Within PBE0 with 13% exact exchange, AgInSnSe4 (I-4) (share: 13) is found to have a band gap by PBE0 with 13% exact exchange of 1.44 eV. In experiments on AgInSnSe4 (tetragonal), the band gap is 0.94 eV.